Relaxed structures from a DFT study of the reaction Te (adatom) + As (top layer) → Te (top layer) + As (adatom) (incorporation of an adatom) on clean GaAs(110)

They can include metastable forms and reference structures, such as a clean host or a free molecule. Learned potentials proposed many of the starting structures, and made any amorphous part.

A slab (As30Ga30H12Te), relaxed in r2SCAN+rVV10 with the first 24 atoms held:
73
Lattice="11.9806 0 0 0 11.2954 0 0 0 22.5" pbc="T T F"
H 0 0.529 6.033
H 3.994 0.529 6.033
H 7.987 0.529 6.033
H 1.997 3.73 6
H 5.99 3.73 6
H 9.984 3.73 6
H 0 6.176 6.033
H 3.994 6.176 6.033
H 7.987 6.176 6.033
H 1.997 9.378 6
H 5.99 9.378 6
H 9.984 9.378 6
As 0 1.412 7.282
As 3.994 1.412 7.282
As 7.987 1.412 7.282
Ga 1.997 2.824 7.282
Ga 5.99 2.824 7.282
Ga 9.984 2.824 7.282
As 0 7.06 7.282
As 3.994 7.06 7.282
As 7.987 7.06 7.282
Ga 1.997 8.472 7.282
Ga 5.99 8.472 7.282
Ga 9.984 8.472 7.282
Ga 0.004 5.569 9.243
Ga 7.988 5.557 9.208
Ga 0.013 11.227 9.25
Ga 3.985 11.223 9.243
Ga 7.985 11.218 9.24
As 1.997 4.141 9.309
As 5.985 4.149 9.301
As 9.987 4.151 9.288
Ga 3.985 5.571 9.251
As 1.999 9.806 9.302
As 5.978 9.82 9.287
As 9.996 9.83 9.28
As 7.996 7.062 11.142
Ga 9.996 2.697 11.236
As 3.998 1.287 11.294
As 7.995 1.274 11.277
As 11.978 1.276 11.307
Ga 1.987 2.705 11.283
Ga 6 2.689 11.254
As 0.011 6.989 11.26
As 3.969 6.976 11.284
Ga 1.987 8.442 11.318
Ga 5.956 8.4 11.254
Ga 10.021 8.431 11.255
Ga 8.01 5.559 13.018
As 9.969 4.14 13.157
As 1.989 4.178 13.243
As 6.026 4.162 13.168
Ga 4.022 5.557 13.315
Ga 11.946 5.565 13.272
As 6.025 9.749 13.316
As 9.976 9.79 13.314
As 1.954 9.889 13.362
Ga 4.033 11.212 13.364
Ga 7.987 11.257 13.388
Ga 11.899 0.067 13.504
Ga 10.115 7.917 14.844
Ga 2.007 7.973 14.834
Ga 1.782 2.462 14.926
Ga 5.911 7.876 14.864
Ga 9.684 2.861 15.22
Ga 6.634 3.014 15.218
As 8.034 6.655 15.249
As 8.015 1.069 15.508
As 0.064 6.687 15.501
As 3.95 6.694 15.528
Te 4.114 1.449 15.559
As 11.753 1.397 15.613
As 8.128 4.531 16.588

A slab (As30Ga30H12Te), relaxed in r2SCAN+rVV10 with the first 24 atoms held:
73
Lattice="11.9806 0 0 0 11.2954 0 0 0 22.5" pbc="T T F"
H 0 0.529 6.033
H 3.994 0.529 6.033
H 7.987 0.529 6.033
H 1.997 3.73 6
H 5.99 3.73 6
H 9.984 3.73 6
H 0 6.176 6.033
H 3.994 6.176 6.033
H 7.987 6.176 6.033
H 1.997 9.378 6
H 5.99 9.378 6
H 9.984 9.378 6
As 0 1.412 7.282
As 3.994 1.412 7.282
As 7.987 1.412 7.282
Ga 1.997 2.824 7.282
Ga 5.99 2.824 7.282
Ga 9.984 2.824 7.282
As 0 7.06 7.282
As 3.994 7.06 7.282
As 7.987 7.06 7.282
Ga 1.997 8.472 7.282
Ga 5.99 8.472 7.282
Ga 9.984 8.472 7.282
Ga 0.006 5.575 9.238
Ga 7.985 5.578 9.241
Ga 0.006 11.217 9.247
Ga 3.988 11.217 9.247
Ga 7.986 11.205 9.227
As 2 4.16 9.296
As 5.986 4.168 9.285
As 9.988 4.174 9.277
Ga 3.992 5.581 9.251
As 1.998 9.792 9.309
As 5.983 9.802 9.297
As 9.988 9.808 9.287
As 7.998 1.355 11.206
Ga 5.991 2.746 11.247
Ga 9.998 2.758 11.237
As 3.992 1.33 11.273
As 11.976 1.317 11.273
Ga 1.984 2.735 11.267
As 3.995 6.938 11.307
As 7.987 6.968 11.264
As 11.974 6.952 11.27
Ga 1.994 8.378 11.297
Ga 5.985 8.381 11.271
Ga 9.99 8.384 11.251
As 9.945 4.108 13.247
As 9.978 9.83 13.226
Ga 8.042 0.055 13.271
As 6.027 4.108 13.252
As 1.971 4.185 13.258
Ga 7.992 5.582 13.317
Ga 11.921 5.574 13.331
As 1.971 9.842 13.296
As 6.052 9.849 13.251
Ga 4.015 11.184 13.273
Ga 4.03 5.55 13.386
Ga 11.942 11.28 13.363
Ga 1.993 7.967 14.823
Ga 6.014 8.007 14.812
Ga 9.966 8.007 14.805
Ga 1.711 2.443 14.887
Ga 6.314 2.578 15.114
Ga 9.845 2.578 15.159
As 4.013 6.818 15.499
As 7.991 6.791 15.476
As 11.958 6.8 15.475
As 7.786 0.612 15.632
As 11.802 1.149 15.56
Te 3.978 1.286 15.592
As 8.086 2.87 16.76

A slab (As30Ga30H12Te), relaxed in r2SCAN+rVV10 with the first 24 atoms held:
73
Lattice="11.9806 0 0 0 11.2954 0 0 0 22.5" pbc="T T F"
H 0 0.529 6.033
H 3.994 0.529 6.033
H 7.987 0.529 6.033
H 1.997 3.73 6
H 5.99 3.73 6
H 9.984 3.73 6
H 0 6.176 6.033
H 3.994 6.176 6.033
H 7.987 6.176 6.033
H 1.997 9.378 6
H 5.99 9.378 6
H 9.984 9.378 6
As 0 1.412 7.282
As 3.994 1.412 7.282
As 7.987 1.412 7.282
Ga 1.997 2.824 7.282
Ga 5.99 2.824 7.282
Ga 9.984 2.824 7.282
As 0 7.06 7.282
As 3.994 7.06 7.282
As 7.987 7.06 7.282
Ga 1.997 8.472 7.282
Ga 5.99 8.472 7.282
Ga 9.984 8.472 7.282
Ga 3.994 5.56 9.212
Ga 8.002 5.569 9.245
Ga 11.966 5.569 9.245
Ga 3.994 11.21 9.231
As 9.984 4.133 9.312
As 1.993 4.151 9.294
As 5.995 4.151 9.294
As 1.981 9.825 9.282
As 6.006 9.825 9.282
As 9.984 9.809 9.303
Ga 8.001 11.229 9.252
Ga 11.967 11.229 9.252
As 3.994 7.068 11.149
Ga 1.974 2.683 11.236
Ga 6.013 2.682 11.236
Ga 1.943 8.402 11.242
Ga 6.044 8.402 11.242
As 3.994 1.279 11.263
As 7.992 1.271 11.314
As 11.976 1.272 11.313
Ga 9.984 2.71 11.298
As 8.024 6.986 11.266
As 11.944 6.985 11.266
Ga 9.984 8.479 11.342
Ga 3.994 5.551 13.014
As 2.019 4.156 13.137
As 5.968 4.156 13.136
Ga 3.994 11.074 13.221
As 9.984 4.157 13.27
Ga 0.013 5.551 13.274
Ga 7.975 5.551 13.274
As 1.953 9.746 13.31
As 6.034 9.746 13.31
As 9.984 9.941 13.397
Ga 0.056 0.092 13.53
Ga 7.931 0.092 13.53
Ga 9.984 7.992 14.829
Ga 1.892 7.867 14.852
Ga 6.095 7.866 14.852
Ga 9.984 2.42 14.983
Ga 2.222 2.987 15.263
Ga 5.765 2.988 15.264
As 3.993 6.62 15.259
Te 3.994 0.98 15.522
As 8.051 6.68 15.501
As 11.917 6.68 15.501
As 0.157 1.463 15.61
As 7.831 1.463 15.61
As 3.994 4.45 16.561

A slab (As30Ga30H12Te), relaxed in r2SCAN+rVV10 with the first 24 atoms held:
73
Lattice="11.9806 0 0 0 11.2954 0 0 0 22.5" pbc="T T F"
H 0 0.529 6.033
H 3.994 0.529 6.033
H 7.987 0.529 6.033
H 1.997 3.73 6
H 5.99 3.73 6
H 9.984 3.73 6
H 0 6.176 6.033
H 3.994 6.176 6.033
H 7.987 6.176 6.033
H 1.997 9.378 6
H 5.99 9.378 6
H 9.984 9.378 6
As 0 1.412 7.282
As 3.994 1.412 7.282
As 7.987 1.412 7.282
Ga 1.997 2.824 7.282
Ga 5.99 2.824 7.282
Ga 9.984 2.824 7.282
As 0 7.06 7.282
As 3.994 7.06 7.282
As 7.987 7.06 7.282
Ga 1.997 8.472 7.282
Ga 5.99 8.472 7.282
Ga 9.984 8.472 7.282
Ga 3.993 5.558 9.23
Ga 3.993 11.218 9.234
Ga 7.995 11.223 9.24
Ga 11.973 11.223 9.24
As 9.984 4.144 9.307
As 1.988 4.159 9.29
As 5.998 4.159 9.29
Ga 7.998 5.575 9.253
Ga 11.97 5.576 9.254
As 1.99 9.818 9.283
As 5.997 9.819 9.282
As 9.984 9.805 9.3
As 3.995 7.016 11.198
Ga 1.971 8.394 11.242
Ga 6.017 8.396 11.241
As 3.993 1.33 11.257
As 7.993 1.291 11.289
As 11.973 1.29 11.29
Ga 1.971 2.73 11.254
Ga 6.015 2.728 11.251
Ga 9.984 2.743 11.303
As 7.998 6.968 11.278
As 11.97 6.967 11.28
Ga 9.985 8.398 11.286
As 5.974 4.249 13.182
As 2.016 4.251 13.185
Ga 3.992 11.081 13.167
As 9.984 4.222 13.283
Ga 3.999 5.76 13.29
As 2.004 9.696 13.289
As 5.981 9.699 13.286
As 9.982 9.788 13.319
Ga 0.032 11.175 13.341
Ga 7.953 11.178 13.339
Ga 0.011 5.666 13.399
Ga 7.976 5.667 13.395
Ga 9.985 2.358 14.799
Ga 1.807 2.493 14.766
Ga 6.181 2.493 14.766
Ga 9.979 7.972 14.954
Ga 2.133 8.107 15.193
Ga 5.849 8.117 15.196
As 8.006 1.15 15.493
As 11.963 1.149 15.494
Te 3.994 1.205 15.501
As 0.053 6.823 15.575
As 7.921 6.822 15.57
As 3.972 6.238 15.666
As 3.995 8.516 16.723

A slab (As30Ga30H12Te), relaxed in r2SCAN+rVV10 with the first 24 atoms held:
73
Lattice="11.9806 0 0 0 11.2954 0 0 0 22.5" pbc="T T F"
H 0 0.529 6.033
H 3.994 0.529 6.033
H 7.987 0.529 6.033
H 1.997 3.73 6
H 5.99 3.73 6
H 9.984 3.73 6
H 0 6.176 6.033
H 3.994 6.176 6.033
H 7.987 6.176 6.033
H 1.997 9.378 6
H 5.99 9.378 6
H 9.984 9.378 6
As 0 1.412 7.282
As 3.994 1.412 7.282
As 7.987 1.412 7.282
Ga 1.997 2.824 7.282
Ga 5.99 2.824 7.282
Ga 9.984 2.824 7.282
As 0 7.06 7.282
As 3.994 7.06 7.282
As 7.987 7.06 7.282
Ga 1.997 8.472 7.282
Ga 5.99 8.472 7.282
Ga 9.984 8.472 7.282
Ga 7.991 5.558 9.226
Ga 0.009 11.222 9.239
Ga 3.987 11.217 9.236
Ga 7.985 11.224 9.239
As 1.997 4.148 9.305
As 5.983 4.158 9.29
As 9.991 4.154 9.291
Ga 0.002 5.575 9.253
Ga 3.987 5.577 9.259
As 1.997 9.799 9.305
As 5.986 9.817 9.284
As 9.989 9.826 9.276
As 7.999 7.021 11.186
Ga 5.979 8.395 11.245
Ga 10.002 8.42 11.241
As 3.993 1.304 11.282
As 7.991 1.31 11.271
As 11.975 1.291 11.287
Ga 1.983 2.732 11.289
Ga 5.994 2.727 11.253
Ga 9.992 2.735 11.262
As 3.993 6.963 11.295
As 11.97 6.969 11.276
Ga 1.99 8.376 11.284
As 9.963 4.206 13.219
As 1.99 4.262 13.241
As 6.026 4.26 13.175
Ga 4.032 11.06 13.214
Ga 8.019 5.749 13.26
As 6.051 9.696 13.293
As 9.946 9.723 13.285
As 1.967 9.768 13.318
Ga 7.99 11.195 13.308
Ga 11.93 11.178 13.338
Ga 4.025 5.674 13.431
Ga 11.931 5.666 13.39
Ga 9.961 2.387 14.788
Ga 1.779 2.462 14.775
Ga 6.242 2.512 14.765
Ga 1.977 7.956 14.961
Ga 6.128 8.102 15.196
Ga 9.838 8.138 15.186
As 8.025 1.125 15.491
As 11.917 1.145 15.494
Te 4.017 1.251 15.503
As 7.93 6.233 15.637
As 4.041 6.833 15.597
As 11.893 6.816 15.567
As 7.996 8.498 16.727

A slab (As30Ga30H12Te), relaxed in r2SCAN+rVV10 with the first 24 atoms held:
73
Lattice="11.9806 0 0 0 11.2954 0 0 0 22.5" pbc="T T F"
H 0 0.529 6.033
H 3.994 0.529 6.033
H 7.987 0.529 6.033
H 1.997 3.73 6
H 5.99 3.73 6
H 9.984 3.73 6
H 0 6.176 6.033
H 3.994 6.176 6.033
H 7.987 6.176 6.033
H 1.997 9.378 6
H 5.99 9.378 6
H 9.984 9.378 6
As 0 1.412 7.282
As 3.994 1.412 7.282
As 7.987 1.412 7.282
Ga 1.997 2.824 7.282
Ga 5.99 2.824 7.282
Ga 9.984 2.824 7.282
As 0 7.06 7.282
As 3.994 7.06 7.282
As 7.987 7.06 7.282
Ga 1.997 8.472 7.282
Ga 5.99 8.472 7.282
Ga 9.984 8.472 7.282
Ga 0 5.552 9.229
Ga 3.989 5.551 9.233
Ga 7.991 5.56 9.236
Ga 3.999 11.228 9.242
Ga 7.987 11.228 9.226
As 1.995 4.142 9.295
As 5.994 4.142 9.317
As 9.981 4.139 9.314
As 1.996 9.834 9.285
As 5.988 9.812 9.287
As 9.988 9.819 9.281
Ga 11.975 11.236 9.251
As 0.039 6.968 11.229
As 3.945 6.959 11.242
As 8 6.989 11.236
Ga 5.954 8.328 11.204
Ga 10.029 8.36 11.213
As 4.003 1.339 11.273
As 7.994 1.263 11.275
As 11.963 1.324 11.293
Ga 1.981 2.734 11.278
Ga 6.023 2.732 11.324
Ga 9.966 2.746 11.33
Ga 1.991 8.437 11.263
Ga 7.986 10.876 13.144
As 1.992 4.208 13.247
As 5.995 4.263 13.238
As 5.915 9.68 13.238
As 10.079 9.717 13.244
As 9.996 4.233 13.27
Ga 3.995 5.64 13.332
Ga 11.971 5.642 13.305
Ga 8.009 5.653 13.304
As 1.961 9.856 13.3
Ga 4.004 11.201 13.259
Ga 11.944 0.038 13.404
As 8.018 1.459 14.549
Ga 1.995 7.992 14.842
Ga 1.792 2.467 14.888
Ga 5.979 7.907 14.868
Ga 10.002 7.931 14.856
Ga 9.939 2.761 15.205
Ga 6.26 2.949 15.238
As 0.03 6.766 15.512
As 3.96 6.768 15.531
As 7.997 6.768 15.523
As 11.862 1.229 15.581
Te 4.083 1.313 15.556
As 8.062 2.487 16.862

A slab (As30Ga30H12Te), relaxed in r2SCAN+rVV10 with the first 24 atoms held:
73
Lattice="11.9806 0 0 0 11.2954 0 0 0 22.5" pbc="T T F"
H 0 0.529 6.033
H 3.994 0.529 6.033
H 7.987 0.529 6.033
H 1.997 3.73 6
H 5.99 3.73 6
H 9.984 3.73 6
H 0 6.176 6.033
H 3.994 6.176 6.033
H 7.987 6.176 6.033
H 1.997 9.378 6
H 5.99 9.378 6
H 9.984 9.378 6
As 0 1.412 7.282
As 3.994 1.412 7.282
As 7.987 1.412 7.282
Ga 1.997 2.824 7.282
Ga 5.99 2.824 7.282
Ga 9.984 2.824 7.282
As 0 7.06 7.282
As 3.994 7.06 7.282
As 7.987 7.06 7.282
Ga 1.997 8.472 7.282
Ga 5.99 8.472 7.282
Ga 9.984 8.472 7.282
Ga 7.991 5.57 9.24
Ga 0.012 11.216 9.244
Ga 3.982 11.211 9.239
Ga 7.987 11.205 9.207
As 1.997 4.163 9.299
As 5.978 4.179 9.283
As 9.997 4.174 9.283
Ga 0.008 5.582 9.252
Ga 3.983 5.584 9.257
As 1.996 9.78 9.318
As 5.987 9.798 9.293
As 9.988 9.803 9.289
As 7.993 1.406 11.154
Ga 5.966 2.763 11.249
Ga 5.988 8.329 11.233
Ga 9.994 8.35 11.237
As 0.018 1.334 11.271
As 3.969 1.352 11.26
Ga 1.982 2.81 11.32
Ga 10.022 2.772 11.258
As 3.997 6.919 11.32
As 7.996 6.924 11.272
As 11.969 6.923 11.306
Ga 1.99 8.342 11.298
Ga 7.995 11.18 13.021
Ga 4.012 11.067 13.133
As 6.042 9.754 13.173
As 9.962 9.774 13.177
As 9.983 4.132 13.31
As 5.996 4.16 13.285
As 1.991 4.323 13.33
As 1.972 9.765 13.297
Ga 11.954 11.18 13.268
Ga 8.002 5.609 13.382
Ga 4.062 5.741 13.548
Ga 11.898 5.739 13.52
Ga 6.121 2.331 14.833
Ga 10.073 2.26 14.842
Ga 1.782 2.462 14.797
Ga 1.993 7.988 15.006
Ga 6.332 8.461 15.242
Ga 9.637 8.466 15.23
As 8.04 0.926 15.293
As 0.019 1.026 15.519
As 7.987 6.682 15.507
Te 3.944 1.108 15.552
As 4.16 7.074 15.613
As 11.806 7.066 15.594
As 7.979 10.048 16.567
